Computed values

We ran ωB97M-V/C-PCM//B3LYP-D4 on the aqueous cleavage of the Ge-Si bond of Ge(OSiH3)2(SiH3)-SiH3 (a cluster model of SiGe under its native oxide) by water (direct mechanism in pure water, no adduct, 3 extra explicit H2O) (remark: this method missed its lab check; the change with temperature is unreliable; ωB97M-V's barriers for Ge and SiGe are far above those from measured etch rates) and found that its common logarithm of the transition-state theory (TST) rate per bond per second in pure water at 80 °C is -13.9 and its common logarithm of the transition-state theory (TST) rate per bond per second in pure water at 160 °C is -10.6.
We ran binary-encounter-Bethe (BEB) theory on Hartree-Fock orbitals with an ωB97M-V threshold on gaseous SnMeCl3 (name: trichloro(methyl)tin) (remark: not checked against measurements) and found that its Maxwellian EII rate coefficient at kT_e = 2 eV is 2e-16 m³/s, its Maxwellian EII rate coefficient at kT_e = 3 eV is 2.2e-15 m³/s, its Maxwellian EII rate coefficient at kT_e = 5 eV is 1.7e-14 m³/s and its Maxwellian EII rate coefficient at kT_e = 10 eV is 1e-13 m³/s.
When N on O's site in rutile GeO2 in P42/mnm (charge +2, spin 1/2, about C1 symmetry, nucleus: Ge with 5 O at 1.83 to 1.91 Å and 1 N at 2.04 Å, 2.04 Å from the atom with the most spin) is calculated with DD-PBE0 on HSE06 geometries (remark: this charge is never the stable one; the isotropic part lacks core polarization), the ⁷³Ge isotropic HF parameter a is 7.98 MHz and the uniaxial part (A∥ − A_iso)/2 of the Ge-73 hyperfine tensor is 0.20 MHz.
We ran harmonic transition-state theory on optB88-vdW//rev-vdW-DF2 on the elementary step CH₃N(CH₂)CH₃* + * → CH₃N(CH₂)CH₂* + H* on Mo(110) (remark: the same calculation in rev-vdW-DF2 missed its lab check on barriers) and found that its log10 of the forward rate constant in s⁻¹ at 200 °C is 6.5, its log10 of the forward rate constant in s⁻¹ at 300 °C is 7.6, its log10 of the forward rate constant in s⁻¹ at 400 °C is 8.4 and its log10(k_rev/s⁻¹) at 300 °C, per site at unit coverages is 3.0.
When the reaction Ru(C6H6)(chd) → Ru(C6H6)* + chd (with further changes of bonds; Ru(C6H6)(chd) = (benzene)(1,3-cyclohexadiene)ruthenium) on a-SiO₂ (4.1 OH/nm²) (lateral cell area 1.45 nm², under 10 Pa of gas) is calculated with transition-state theory on r2SCAN+rVV10 (remark: this method missed its lab check on sticking probabilities; a lower path may exist; an upper limit; one patch of a glass that a learned potential made; other bonds change too; the adsorbed product is no minimum; the products lie above the transition state; the slab has a lower form), the log10 of the net rate per site in s⁻¹ at 150 °C, ignoring competing reactions is -7.9, the log10 of the net rate per site in s⁻¹ at 250 °C, ignoring competing reactions is -6.5, the log10 of the net rate per site in s⁻¹ at 350 °C, ignoring competing reactions is -5.6 and the log10 of the net rate per site in s⁻¹ at 450 °C, ignoring competing reactions is -4.9.
We ran PBEsol + Boltzmann transport with a constant mean free path on CuPtAsS₂ in Cmc2₁ (r²SCAN geometry, a < c < b setting) (remark: the same calculation in r2SCAN missed its lab check; its Fermi surface is small, so slight doping could change this greatly; it has a gap, or nearly one, in some functional, so may be no metal) and found that its ordinary low-field Hall coefficient R_H for B ∥ a at 295 K (negative for electrons) is -184 ×10⁻¹⁰ m³/C, its weak-field ordinary Hall coefficient at 295 K with the magnetic field along the b axis is -85.4 ×10⁻¹⁰ m³/C, its low-field ordinary R_H (295 K, H ∥ c) is -49.5 ×10⁻¹⁰ m³/C and its direction-averaged ordinary low-field Hall coefficient R_H at 295 K (negative for electrons) is -106 ×10⁻¹⁰ m³/C.
When the Ge wet-etch step modeled by Ge-Ge cleavage of the GeH(OH)₂-GeH₃ cluster with HF in water (3 extra explicit H2O, [etchant] = 1 M, associative pathway) is calculated with ωB97M-V/C-PCM//B3LYP-D4 (remark: this method missed its lab check; ωB97M-V's barriers for Ge and SiGe are far above those from measured etch rates), the free energy of activation ΔG_act (25 °C, max. rise from reactants or any prior minimum) is 147.7 kJ/mol and the log₁₀(k_TST/s⁻¹) per bond (25 °C, [etchant] = 1 M) is -13.1.
We ran transition-state theory on optB88-vdW//r2SCAN+rVV10 (no better than guessing on published processes) on the initial uptake of Si2H6 with no inhibitor on bare Si(100), with buckled dimers (p(2×2)) versus methylated amorphous SiO2 (a model of SiOCH), with 2.8 Si-CH3 and 1.4 OH per nm² (precursor partial pressure 10 Pa) (remark: r2SCAN+rVV10 missed its lab check on sticking probabilities; first steps on ideal surfaces, not a film's selectivity; one patch of a glass that a learned potential made; the limits are for a further step that takes 1 s or no time; the slab may have a lower form; this approach missed its lab check on selectivity) and found that its lower limit on log10 of the uptake rate on the bare Si surface normalized to that on SiOCH at 500 °C is 7.0, its lower limit on log10 of the uptake rate on the bare Si surface normalized to that on SiOCH at 600 °C is 6.1, its high end of the range of log10(rate of uptake on adsorbate-free Si / rate on SiOCH) at 500 °C is 8.9 and its high end of the range of log10(rate of uptake on adsorbate-free Si / rate on SiOCH) at 600 °C is 7.8.
We ran HSE06 + Boltzmann transport with a constant mean free path on L12 Pt₃Al (after r2SCAN structural relaxation) (remark: not checked against measurements; the lattice has imaginary phonons at 295 K in one or more functionals) and found that its transverse orbital magnetoresistance ratio averaged over three axes for field times mean free path of 100 T nm is 0.60 %, its transverse orbital magnetoresistance ratio averaged over three axes for field times mean free path of 1000 T nm is 29 %, its orbital magnetoresistance with field parallel to current (average of three axes, B times mean free path = 100 T nm) is 0.42 % and its orbital magnetoresistance with field parallel to current (average of three axes, B times mean free path = 1000 T nm) is 21 %.
When the reaction CHCHC* → CHC* + CH* on Si/Ti-terminated C54-TiSi2(131) (axes a < b < c) is calculated with harmonic transition-state theory on optB88-vdW//rev-vdW-DF2 (remark: the same calculation in rev-vdW-DF2 missed its lab check on barriers), the log10 of the forward rate constant in s⁻¹ at 200 °C is 1.1, the log10 of the forward rate constant in s⁻¹ at 300 °C is 3.2, the log10 of the forward rate constant in s⁻¹ at 400 °C is 4.7 and the log10(k_rev/s⁻¹) at 300 °C, per site at unit coverages is 3.5.
When polar orthorhombic (Pca21) ZrO₂ with Si on 6.25% of the cation sites (stress-free, one Zr₃₀Si₂O₆₄ SQS, monodomain, 1 = long axis, 3 = polarization direction with fluorite as the nonpolar reference) is calculated with DFT-PBEsol (remark: not checked against measurements; uncertain, as one strain is very soft), the piezoelectric strain coefficient d33 is -2.6 pm/V, the piezoelectric strain coefficient d31 is -4.1 pm/V, the piezoelectric strain coefficient d32 is -2.4 pm/V, the piezoelectric strain coefficient d15 is -9.4 pm/V and the piezoelectric strain coefficient d24 is 12.2 pm/V.
When the reaction of adsorbed Si₃H₈ with adsorbed F to form adsorbed SiH₃SiH₂SiH₂ and adsorbed HF on the (110) surface of CsCl-structured RuSi terminated by both Ru and Si is calculated with harmonic transition-state theory on optB88-vdW//rev-vdW-DF2 (remark: the same calculation in rev-vdW-DF2 missed its lab check on barriers; an adsorbate has partly split), the log10(k_rev/s⁻¹) at 300 °C, per site at unit coverages is 8.6.